Computed values

Task: estimate the DFT (PBEsol) result for the band of the C-C stretch of CH3 bonded to C (one mode per cell) at the reacting site after the step O-MoCl4* + BEt3 → O-MoEtCl3* + BEt2Cl (earlier: MoCl5 binds at O-H and loses Cl as HCl) on hydroxylated α-cristobalite SiO2(101) (single silanols, 4.9 OH/nm²) (in-plane cell area of 1.6 nm²) (remark: not checked against measurements; the product may have lower forms).
Answer: IR intensity per cell from the dynamic dipole normal to the surface 0.5 km/mol